Calculations on NbZr₅N₆ in #12 with LDA yield an enthalpy of formation of -2.31 eV/atom. With PBEsol, we obtain for an isolated sheet of WTiS₃Se a mean density of states in a window of roughly ±0.2 eV centred on E_F of 0.556 states/eV per atom.